First-principles data

crystal	case	theory	nearest-neighbor Ir-O distance (charge state +3) [angstrom]	Ir displacement from the ideal lattice site, charge state +3 [angstrom]	nearest-neighbor Ir-O distance (charge state +2) [angstrom]	Ir displacement from the ideal lattice site, charge state +2 [angstrom]	nearest-neighbor Ir-O distance (charge state +1) [angstrom]	Ir displacement from the ideal lattice site, charge state +1 [angstrom]
corundum-type Ga2O3	Ir incorporated on the Ga sublattice (Ir_Ga)	r2SCAN	1.90	0.15	1.94	0.13	2.00	0.12